DFT results

formula	space group	theory	result
MoB2P4	P63/mmc, no. 194	r²SCAN	density 4.22 g/cm³; energy above competing phases 55 meV/atom; cohesive energy 4.97 eV/atom
LiCaH3	I4/mcm	HSE	calculated band gap 2.37 eV
TiIrPt2	P4/nmm, no. 129	r²SCAN	net magnetic moment 0.00 μB per atom
CsCaSb	P4/nmm, no. 129	r2SCAN+rVV10	volume 42.6 Å³ per atom